compound  symmetry  system  theory  remark  result
non-crystalline SiO2 with 4.1 surface OH groups per square nanometer  -  reaction O-H* + MoCl5 → O-MoCl4* + HCl at a full inhibitor layer of trimethoxy(phenyl)silane (bound by SiPh(OMe)3 + H* → SiC8H11O2* + CH4O; 2.1 per nm²), less one molecule per cell,, 10 Pa gas pressure, 1.45 nm² cell  transition-state theory on r²SCAN+rVV10  not checked against measurements; one patch of a glass that a learned potential made; the reference layer relaxed to a lower form; the slab has a lower form; with estimated vibrations  log10 k in s⁻¹ for the product desorption step at 400 °C 12.6; log10 of the reaction probability at 400 °C -4.8
Ir(111) (A1)/RuSi(110) (CsCl prototype) heterojunction  -  bottom-to-top order, commensurate at 13:7 surface unit cells, ≤1% strain, close-packed directions aligned  r2SCAN  an idealized interface  interfacial layer separation between the bottom Ir and the top RuSi 2.20 Å; shortest cross-interface Ir-Si distance, bottom Ir to top RuSi 2.44 Å; shortest cross-interface Ir-Ru distance, bottom Ir to top RuSi 2.66 Å
a free-standing (101) film of 8 cation layers cut from polar orthorhombic (Pca21) Hf0.5Zr0.5O2  -  polar axis c, Hf and Zr in alternate planes, with 4 H2O taken up on each face and 1 × (H⁺ taken off on the positive face and H⁺ added on the negative face) per 37 Å² cell  r²SCAN+rVV10  not checked against measurements  ⟨M–O⟩ bond length of 3-coordinated O at the negative polar (P⁻) termination 2.12 Å; mean Bader charge q_B of oxygen with 3 cation neighbours at the negatively polarised face -1.31 e; average cation–OH bond length for 1-fold coordinated OH on the negative polar surface 2.16 Å; average net Bader charge of 1-fold cation-coordinated OH at the negative polar surface -0.68 e; average cation–OH bond length for 2-fold coordinated OH on the negative polar surface 2.22 Å; mean atoms-in-molecules (AIM) charge of OH shared by 2 cations on the negatively poled face -0.70 e
B1 MgO  -  (111) film at 0% biaxial strain, space group Fm-3m  HSE06 on r²SCAN+rVV10 geometries  not checked against measurements  calculated energy gap 6.66 eV
I41/amd TiO2 (anatase) as a freestanding (100) slab 8 cation layers thick  -  uncapped, biaxial strain: -2%  r²SCAN+rVV10  not checked against measurements  distance between cation planes 1 and 2, counting inward from the surface (average of top and bottom faces) 1.677 Å; distance between cation planes 2 and 3, counting inward from the surface (average of top and bottom faces) 2.100 Å; distance between cation planes 3 and 4, counting inward from the surface (average of top and bottom faces) 1.794 Å; distance between cation planes 4 and 5, counting inward from the surface (average of top and bottom faces) 2.029 Å
α-quartz GeO2  P3121  N on O's site, in its lowest form at each charge  r2SCAN  not checked against measurements  ΔV_rel (q = -1, E_F = E_V) 1.7 Å^3; relaxation volume in charge state -1 with the Fermi level at the conduction band minimum -4.9 Å^3; slope of defect formation energy vs. (001) biaxial tensile strain, charge state -1, Fermi level at VBM -16 meV/%; strain derivative of the defect formation energy for uniaxial stress along [100] (tensile strain positive), charge state -1, E_F at the VBM, minimum over defect orientations -10 meV/%; upper limit over orientations of the formation energy vs. tensile strain slope, uniaxial stress along [100], charge -1, Fermi energy at the valence band edge 3 meV/%
gaseous SnH3(iPr)⁻  -  doublet, anion of: trihydrido(isopropyl)tin  ωB97X-D3(BJ)  the ion is at best metastable  maximum H-Sn-H angle 163 degrees
Ag2ScAl  Fm-3m  geometry optimized at the r²SCAN level  LAK  -  ballistic conductance per unit area across the (001) plane 0.470 ×10¹⁵ S/m²; ballistic conductance per unit area across the (110) plane 0.485 ×10¹⁵ S/m²; ballistic conductance per unit area across the (111) plane 0.517 ×10¹⁵ S/m²
Ru(0001) surface with a 1/4 ML p(2×2) oxygen adlayer in hcp hollow sites  -  Cl atom (bonded to 3 Ru of the surface; one of 2 alike) of reacted Si2Cl6 (split into Cl4Si2 (on O and Ru) and 2 × Cl (on Ru)), adsorption density 0.99 nm⁻²  RPBE ΔSCF on r²SCAN+rVV10 geometries  its lab check passed, but had no case like this; other products may be lower  Fermi-referenced Cl 2p3/2 XPS binding energy calibrated to a single measured peak 198.61 eV
gaseous SnMe3(OSiMe3)⁻  -  doublet, anion of: trimethyl(trimethylsiloxo)tin  ωB97X-D3(BJ)  the ion is at best metastable  distance from the Sn centre to the nearest ligand C atom 2.170 Å; largest Sn–C separation between centre and ligand 2.276 Å; Sn–O distance 2.203 Å; smallest C–Sn–C bond angle 97 degrees; maximum C-Sn-C angle 103 degrees; smallest carbon–tin–oxygen angle 90 degrees
shorted FeCAP made of (001)-oriented Pca21 Hf0.5Zr0.5O2 and (111)-oriented, titanium-terminated TiN electrodes  -  8 cation planes thick, ordered alloy, rock-salt TiN strained to fit the film, abrupt single-domain model, polarization counted from cubic fluorite, with Ti in place of all the outermost cations at its top interface, polarized away from the top interface  TASK on r²SCAN+rVV10 geometries  not checked against measurements; the film became distorted at an interface  electric field across the film thickness (negative when opposing the polarisation) -5.3 MV/cm
atomic Cl adsorbate on the IrAl (110) facet terminated by both Al and Ir  -  chlorine in the energetically favored site, area density 2.0 nm⁻²  rev-vdW-DF2  this method missed its lab check on pure metals  adsorption energy (Cl taken from gaseous HCl minus ½ H2, negative if exothermic) -0.97 eV
oxygen–rhenium neutral-atom pair in isolation  -  lowest-lying state found, measured from the free-atom dissociation limit  scalar-relativistic ωB97M-V  not checked against measurements  interaction energy ΔE_int at 0.5 Å 881.4 eV; interaction energy ΔE_int at 0.6 Å 479.0 eV; interaction energy ΔE_int at 0.7 Å 263.1 eV
zinc-blende boron nitride  -  Sb substituting for B, q = +1, 1 unpaired spin  r²SCAN + T-matrix  not checked against measurements; the defect's scattering is probably a little low; a weak resonance can come from the cell's size; leaves out scattering by the defect's spin or reorientation  ν_res for phonon scattering 5.3 THz
rhombohedral barium titanium oxide  -  As substituting for Ti  r2SCAN  -  Q_Bader(As), q = +1 2.75 e; Q_Bader(As), q = -1 1.81 e
interstitial H near the interface of nitrided SiO2 on 4H-SiC(11-20)  -  5.3 Å into the 4H-SiC from interface 2, bonded to 1 C + 1 Si at charge +1, bonded to 4 Si at charge -1, Fermi level at the VBM of 4H-SiC, against H2 molecules  HSE06  one site in one model; its depth differs with its charge; not checked against measurements  formation energy (q = -1) 4.22 eV
amorphous InGaZnO4 (cooled at 3 K/ps)  -  O atom (bonded to 1 In and 3 Zn; 3.72 Å from the defect) at interstitial H (charge +1; as a hydroxyl; nearest metals Zn at 2.3 Å, Ga at 2.4 Å, In at 2.5 Å, In at 2.8 Å and Zn at 3.0 Å)  HSE06 on r²SCAN geometries  such values missed their lab check; a learned potential made the glass; includes a lasting rearrangement of the glass  electric quadrupole coupling constant C_Q of the O-17 nucleus -3.07 MHz
AuCu3-type ScPd3  -  -  r²SCAN+SOC + Boltzmann transport  the same calculation in r2SCAN missed its lab check  electron mean free path λ at 295 K, from the ρλ product and the phonon-limited resistivity 10.2 nm; λ_e (current-weighted, T = 295 K) 14.4 nm
transition state for protolytic elimination of CH3CHCH2 from Rh(CH2CHCH2)3 + (CH3)3CNH2 to form Rh((CH3)3CNH)(CH2CHCH2)2 in the gas phase  -  on the singlet potential energy surface  ωB97X-D3(BJ)  -  magnitude of the imaginary vibrational frequency 1111 cm^-1; net Hirshfeld charge on the first reactant moiety 0.07 e
clean C54 TiSi2(001) surface  -  F atom (bonded to Mo, and to Si of the surface) of intact adsorbed MoF6, adsorption density 0.64 nm⁻²  RPBE ΔSCF on r²SCAN+rVV10 geometries  its lab check passed, but had no case like this; the thin slab distorts; the surface is metastable, as it has a lower form; partly dissociated, with a bond stretched by over 18%; at best metastable, as a reacted form is lower; a bond of the surface opens  Fermi-referenced F 1s XPS binding energy calibrated to a single measured peak 685.04 eV
La–La pair (neutral atoms, isolated)  -  lowest-lying state found, measured from the free-atom dissociation limit  scalar-relativistic PBE0  not checked against measurements  interaction energy ΔE_int at 0.8 Å 779.1 eV; interaction energy ΔE_int at 0.9 Å 495.2 eV; interaction energy ΔE_int at 1 Å 328.1 eV; interaction energy ΔE_int at 1.1 Å 225.3 eV; interaction energy ΔE_int at 1.2 Å 157.8 eV; interaction energy ΔE_int at 1.3 Å 111.3 eV
amorphous In-Ga-Zn-O (In:Ga:Zn = 4:1:1)  -  In atom (neighbours O at 2.10, 2.12, 2.12, 2.26 and 2.32 Å; nearest metal In at 3.17 Å; 2.23 Å from the defect) with the most spin in its sphere at an O vacancy (charge +1; the missing O was bonded to 4 In; nearest metals In at 2.2 Å, In at 2.2 Å, In at 2.3 Å, In at 2.7 Å and In at 3.8 Å)  LAK on r²SCAN geometries  a learned potential made the glass; it may ionize in a larger cell; this form is never the stable one in HSE06  N_s↑ − N_s↓ in the atom's PAW sphere 0.055 electrons; p component of the local spin magnetization in the PAW sphere 0.034 electrons; n_d↑ − n_d↓ in the atom's PAW sphere 0.006 electrons
amorphous In-Ga-Zn-O (In:Ga:Zn = 10:1:1)  -  In atom (bonded to 6 O at 2.11 to 2.30 Å) (the lower in coupling of 2 such), undefected host, quenched structure no. 3  HSE06 on r²SCAN geometries  such values missed their lab check, which had only other elements; a learned potential made the glass  indium-115 quadrupolar coupling C_Q 118 MHz
shorted capacitor of polar (Pca21) Hf0.5Zr0.5O2 (001) on W(110) and under Mo(110)  -  8 cation planes thick, ordered alloy, bcc W and bcc Mo strained to fit the film, abrupt single-domain model, polarization counted from cubic fluorite, polarized away from the top interface  TASK on r²SCAN+rVV10 geometries  the same calculation in HSE06 missed its lab check; sensitive to the k-mesh  electron Schottky barrier height with polarization pointing away from the interface 2.00 eV; n-type Schottky barrier with polarisation pointing towards the interface 2.24 eV; hole Schottky barrier height with polarization pointing away from the interface 3.35 eV; hole SBH at the interface on the head side of the polarization vector 3.10 eV